[DFT-PBEsol] WNiP in P-62m: magnetic moment = 0.00 μB per atom